Calculated properties

crystal & system & theory & remark & quadrupole coupling C_Q of ¹⁷O [MHz] & field-gradient asymmetry η \\
\hline
melt-quenched amorphous InGaZnO$_{4}$ (quench rate 3 K/ps) & O atom (neighbours In at 2.10 Å (which has 5 O), In at 2.14 Å (6 O), In at 2.15 Å (6 O); 2.76 Å from the defect) at an O vacancy holding one H (charge +1; as H on metal; the missing O was bonded to 2 In and 1 Ga; nearest metals Ga at 1.9 Å, In at 2.0 Å, In at 2.4 Å, Ga at 3.3 Å and Zn at 3.4 Å) & HSE06 on r2SCAN geometries & such values missed their lab check; a learned potential made the glass & 3.94 & 0.48 \\